DFT results

An O atom (bonded to 1 Ga and 3 Zn at 1.94 to 2.00 Å) in amorphous gallium-zinc oxide (1:5 Ga:Zn) (quenched, defect-free, sample ID 2) was studied in LAK on r2SCAN geometries (remark: such values missed their lab check; a learned potential made the glass), where its C_Q(¹⁷O) equals -2.66 MHz. Within r2SCAN+rVV10//rev-vdW-DF2, cyclo[CH(O)CHCHCHCHCH]_ad → CHCHCHCHCHCHO_ad on the (111) surface of Rh (remark: not checked against measurements; the slab's lower magnetic state isn't used) is found to have a ΔE of reaction with adsorbates at infinite separation of -0.19 eV. Within HSE06 on r2SCAN geometries, an O atom (bonded to 1 In and 2 Ga; 1.73 Å from the defect) at interstitial H (charge -1; as a hydroxyl; nearest metals Ga at 2.6 Å, Ga at 2.7 Å, Zn at 2.8 Å, In at 2.9 Å and In at 3.0 Å) in amorphous InGaZnO4 of low density (5.53 g/cm³) (remark: such values missed their lab check; a learned potential made the glass; metals trap two of the electrons, and in HSE06 such forms are almost never as stable as charge +1; includes a lasting rearrangement of the glass) is found to have a C_Q(¹⁷O) of -4.57 MHz. Within r2SCAN ΔSCF on r2SCAN+rVV10 geometries, a C atom (in CH3Al; bonded to 3 H and Al) of reacted AlMe2Cl (split into CH3Al (on Co), CH3 (on Co) and Cl (on Co)) on bare Co(0001) slab (1.19 nm⁻² coverage) (remark: not checked against measurements; other products may be lower; the hole is probably overscreened in this small cell) is found to have a C 1s core-electron binding energy shift (ΔCEBE) relative to C attached to 3 H and Al in an isolated (CH3)2AlCl molecule, once the adsorbate-free surface's work function is added of -1.27 eV and a final-state (screening) part of the C 1s shift (relative to C bonded to 3 H and Al in gaseous AlMe2Cl, after adding the adsorbate-free surface's work function) of -2.03 eV. The point defect Na_Si in zinc-blende carborundum (1×10^20 uncharged defects per cm³, each with 3 unpaired electrons) was studied in PBEsol (partly with r2SCAN force constants) + T-matrix and Boltzmann transport (remark: the same calculation in r2SCAN missed its lab check; leaves out scattering by the defect's spin or reorientation; the change in the bonds probably reaches beyond the atoms calculated; from a small supercell, whose images affect the defect strongly), where its ⟨τph-def⁻¹⟩ at 2 THz (IFC perturbation only) equals 0.64 ns⁻¹, its ⟨τph-def⁻¹⟩ at 3 THz (IFC perturbation only) equals 4.6 ns⁻¹, its ⟨τph-def⁻¹⟩ at 4 THz (IFC perturbation only) equals 44 ns⁻¹, its ⟨τph-def⁻¹⟩ at 6 THz (IFC perturbation only) equals 100 ns⁻¹, its ⟨τph-def⁻¹⟩ at 8 THz (IFC perturbation only) equals 130 ns⁻¹ and its ⟨τph-def⁻¹⟩ at 12 THz (IFC perturbation only) equals 130 ns⁻¹. The (O_i–P_Si) defect complex in β-trisilicon tetranitride (space group P6_3/m) (charge 0, spin 1/2, about Cs symmetry, nucleus: Si with 4 N at 1.73 to 1.74 Å, 3.35 Å from the atom with the most spin, mean of 2 alike) was studied in r2SCAN on HSE06 geometries, where its local spin population from Voronoi analysis equals 0.000 electrons. the Li + Cu system (two neutral atoms in free space) (state: lowest found, energy reference: free atoms) was studied in scalar-relativistic r2SCAN (remark: not checked against measurements), where its interatomic potential at 0.3 Å equals 728.6 eV, its interatomic potential at 0.35 Å equals 493.4 eV, its interatomic potential at 0.4 Å equals 348.4 eV, its interatomic potential at 0.45 Å equals 254.5 eV, its interatomic potential at 0.5 Å equals 190.2 eV and its interatomic potential at 0.6 Å equals 109.7 eV. the reaction C2* → 2 C* on Ru(10-15) was studied in rev-vdW-DF2, where its stretched C–C distance of the dissociating bond in the transition state equals 2.25 Å, its rigid-slab imaginary frequency at the first-order saddle point, given as a positive number equals 275 cm^-1, its total net Bader charge of the adsorbed species in the TS geometry equals -1.03 e and its zero-point vibrational energy correction to the forward reaction barrier equals -0.04 eV.